Simulation summary

Calculations on the (10-10) surface of Ti2ZnAl3 (space group P63/mmc) (13.3 Å film) with r2SCAN yield an average nearest-neighbor distance of 2.625 Å, a film thickness t from the outermost nuclear positions of 12.35 Å and a minimum nearest-neighbour distance of 2.399 Å.

Calculations on the (110) face of gold indium antimonide AuInSb (space group F-43m, No. 216) (film 9.4 angstroms in thickness) with r2SCAN yield an average nearest-neighbor distance of 2.819 Å, a film thickness t from the outermost nuclear positions of 7.773 Å and a minimum nearest-neighbour distance of 2.740 Å.